* monoclinic Fe-Pt-Ni compound FePtNi<sub>4</sub> (C2/m, #12), under +3.6% shear between [001] and [010]: DFT (r2SCAN) net magnetization 1.0 Bohr magnetons per atom
* tetragonal iron aluminum silicide (Fe<sub>5</sub>Al<sub>4</sub>Si) (P4/mmm, #123): hybrid DFT (HSE06) net magnetization 0.3 Bohr magnetons per atom
* Mo3Co2Ni (P-6m2), on the lattice of Mo3Ru2Ni: DFT (r2SCAN) net magnetization 0.5 Bohr magnetons per atom
* tetragonal Ni-Zn compound Ni<sub>8</sub>Zn (I4/mmm, #139): hybrid DFT (HSE06) net magnetization 0.6 Bohr magnetons per atom
* monoclinic Co-Ag-Ni compound Co<sub>2</sub>AgNi<sub>5</sub> (P2, #3), (001) in-plane biaxial strain of +1.5%: BLYP net magnetization 0.8 Bohr magnetons per atom
* trigonal molybdenum ruthenium iridium oxide (MoRuIrO<sub>6</sub>) (P-3m1, #164), pressurized to 2 GPa: hybrid DFT (HSE06) net magnetization 0.2 Bohr magnetons per atom
* tetragonal sodium cobalt tin selenide (Na<sub>2</sub>CoSnSe<sub>4</sub>) (I-4, #82): hybrid DFT (HSE06) net magnetization 0.0 Bohr magnetons per atom
* LuPt2Ni (P4/mmm): r2SCAN+SOC net magnetization 0.1 Bohr magnetons per atom
* tetragonal Fe-Ni-Zn compound FeNi<sub>9</sub>Zn<sub>2</sub> (P4/mmm, #123): TM net magnetization 0.6 Bohr magnetons per atom
* ScFeC2 (Amm2): DFT-PBEsol net magnetization 0.2 Bohr magnetons per atom
* orthorhombic tungsten titanium oxide (WTi<sub>3</sub>O<sub>8</sub>) (Immm, #71), (001) in-plane biaxial strain of -2.4%: DFT-PBEsol net magnetization 0.0 Bohr magnetons per atom
* HfPtVS6 (P312): DFT (LDA) net magnetization 0.1 Bohr magnetons per atom
* Mn5Pt (Cmmm), +2.25% shear strain between [001] and [100]: DFT (r2SCAN) net magnetization 0.0 Bohr magnetons per atom
* MnIr2Al3 (P4/mmm), -3.6% biaxial strain in the (110) plane, other dimensions held: vdW-DF-cx net magnetization 0.2 Bohr magnetons per atom
* CsScMnI6 (P312), +3% biaxial strain in the (0001) plane: DFT (r2SCAN) net magnetization 0.6 Bohr magnetons per atom
* tetragonal lanthanum iron gallium carbide (La<sub>2</sub>FeGaC) (P4/mmm, #123), at the lattice parameters of Sc<sub>2</sub>FeGaC: vdW-DF2 net magnetization 0.0 Bohr magnetons per atom